DFT-PBEsol run on tetragonal Ca4AsSeSCl (I-4m2) finished: lowest Γ-point phonon frequency excluding acoustic modes (imaginary reported as negative) = 89.75 1/cm
DFT (LDA) run on trigonal K2SnH6 (potassium tin hydride) (P-3m1) finished: lowest Γ-point phonon frequency excluding acoustic modes (imaginary reported as negative) = 116.7 1/cm
HSE06+D3 run on YVS4 (P-1), at 1 GPa finished: lowest Γ-point phonon frequency excluding acoustic modes (imaginary reported as negative) = 81.33 1/cm
DFT-PBEsol run on cubic LaSc3S4 (lanthanum scandium sulfide) (Pm-3m), +1.5% biaxial strain in the (001) plane finished: lowest Γ-point phonon frequency excluding acoustic modes (imaginary reported as negative) = 88.24 1/cm